We ran r²SCAN+rVV10 on (benzene)(1,3-cyclohexadiene)ruthenium adsorbed on bare monoclinic WO3(001) (coverage 0.92 per nm², intact) (remark: the gap nearly closes, so it's sensitive to the cell and method) and found that its d_min(H_ads···W_surf), nonbonded is 2.68 Å, its largest Δd(Ru-C) on adsorption is 0.087 Å and its largest change in C-C bond length on adsorption is -0.023 Å.
We ran r²SCAN+rVV10 on H2/(2×1)-O/W(110) with half a monolayer of threefold-site O (coverage 0.88 per nm², intact) (remark: at best metastable, as a reacted form is lower in r2SCAN+rVV10) and found that its d_min(H_ads···W_surf), nonbonded is 3.44 Å and its largest change in H-H bond length on adsorption is 0.003 Å.